Calculated properties

When CsLiHgSe₂ (space group I4̄m2) is calculated with HSE12s, the calculated electronic band gap is 1.86 eV.